Simulation summary

Formula  Space group  Case  Method  Remark  Work function Φ [eV]  experiment
monoclinic NiPdSi2 (001) surface  P21/m, monoclinic  11.7 Å film  DFT (LDA)  -  4.6  -
monoclinic MoW2Si6 (100) surface  C2/m, monoclinic  7.9 Å film  DFT-PBEsol  -  4.4  -
monoclinic SnTiSe4  P2/m, monoclinic  2D form, 1 layer  PBE+D3(BJ)  -  5.7  -
monoclinic SnZrSe4  P2/m, monoclinic  2D form, 2 layers  vdW-DF-cx  -  6.0  -
Ti2CSi  Imm2  (100) surface, 7.3 Å film  DFT (LDA)  -  4.1  -
Ge4S5Se3  -  2D form  revPBE  doubtful  5.5  -
rhombohedral CuPt (10-11) surface  R-3m, rhombohedral  9.2 Å film  DFT-PBE  -  5.2  -
rhombohedral NbSiC2 (11-20) surface  R3m, rhombohedral  8.0 Å film  DFT-PBE  -  4.0  -
AuAgSn2  -  (10-10) film, about 7 Å thick, with Pd for the outermost Sn  DFT (LDA)  -  4.8  -
monoclinic Ga8LiNa (010) surface  C2/m, monoclinic  8.4 Å film  r2SCAN+D3(BJ)-ATM  -  4.0  -
InTe  Fm-3m  (001) surface, 15.7 Å film  PW91  -  4.4  -
FeB-type titanium monosilicide (100) surface  -  12.9 Å film  DFT-PBEsol  -  3.0  -
tetragonal HgMgS2 (110) surface  P4/mmm, tetragonal  16.3 Å film  DFT-r2SCAN  -  4.9  -
Ir  -  (111) film, about 11 Å thick, with Ru for the outermost Ir  DFT-r2SCAN  -  5.1  -
monoclinic Co2AsSb (010) surface  Cm, monoclinic  5.5 Å film  DFT (LDA)  -  4.8  -
Ni2Cu3  C2/m  (100) surface, 3.6 Å film  DFT (LDA)  doubtful  4.9  -
tetragonal Al4CuTi (100) surface  P4/nmm, tetragonal  8.1 Å film  DFT (LDA)  -  3.9  -
InBi2SbS2Te4  -  lead dopant on a bismuth site (Pb_Bi) (site 2 of 2) in a sheet, 1 in 4  DFT-HSE06  -  5.6  -
rhombohedral ZnCu (10-10) surface  R-3m, rhombohedral  5.3 Å film  WC  -  4.2  -
MnP-type zirconium monotelluride (001) surface  -  14.1 Å film  DFT-PBEsol  -  3.8  -
O3-sodium cobalt oxide (11-20) surface  R-3m, rhombohedral  8.7 Å film  DFT-PBEsol  -  3.3  -
tetragonal NbTaC2 (110) surface  P4/mmm, tetragonal  6.7 Å film  DFT-PBE  -  3.5  -
tetragonal rutile vanadium dioxide (100) surface  -  9.1 Å film  DFT-PBEsol  -  5.7  VO2 (P21/c): work function = 4.81 eV
MnP-type nickel germanide (100) surface  -  10.8 Å film  DFT-PBEsol  -  4.7  -